DFT results

LAK on r²SCAN geometries gives an O atom (bonded to 1 In, 1 Ga and 1 Zn; 3.14 Å from the defect) at an O vacancy with one H 2.9 Å away (charge -1; as H on metal; the missing O was bonded to 2 In, 1 Ga and 1 Zn; the metals nearest to the vacant site are Ga at 1.6 Å, In at 1.9 Å, Zn at 2.3 Å, In at 2.3 Å and Zn at 3.0 Å) in amorphous phase of In-Ga-Zn-O with 2:1:1 cation stoichiometry (remark: such values missed their lab check; a learned potential made the glass; it may ionize in a larger cell; metals trap two of the electrons, and in HSE06 such forms are almost never as stable as charge +1) a C_Q(¹⁷O) of 5.13 MHz.